Computed values

compound	system	theory	remark	lower bound on the base-10 logarithm of the uptake rate on Ru(0001) relative to HfO2 at 150 °C	upper limit of the log10 uptake-rate ratio Ru(0001)/HfO2 at 150 °C
bare Ru(0001) as against amorphous HfO2 with 6.7 × 10¹⁴ OH/cm²	initial uptake of bis(ethylcyclopentadienyl)ruthenium after the inhibitor butanal (100 Pa; a full layer wherever it stays), precursor at 10 Pa	transition-state theory on r2SCAN+rVV10 (no better than guessing on published processes)	this method missed its lab check on sticking probabilities; first steps on ideal surfaces, not a film's selectivity; one patch of a glass that a learned potential made; the limits are for a further step that takes 1 s or no time; this approach missed its lab check on selectivity; uptake on HfO2 is rough; uptake on Ru(0001) is rough	-12.4	2.9